Computed values

* adsorbate-free Co(0001), surface Co atom (bonded to 9 Co, and to F of the adsorbate; 0.2 Å above the adsorbate-free surface's top heavy atom; one of 6 alike) beside reacted MoF6 (split into F5Mo (on Co) and F (on Co)), at a coverage of 1.19/nm²: r2SCAN+rVV10 (remark: other products may be lower) shortest Co–Co bond length 2.45 Å, largest bond length d(Co–Co) 2.53 Å, surface–adsorbate Co–F bond length 2.02 Å